Calculated properties

Task: estimate the r2SCAN result for Cs2CoO2 (C2/c).
Answer: largest atomic moment 2.17 μB, magnetisation 0.00 T and lead of parallel spins over the best other order -144 meV per magnetic atom

Q: What does HSE06 give for Hf5Sn2Te3Se9 (Cm, No. 8)?
A: The calculated least direct gap is 0.40 eV.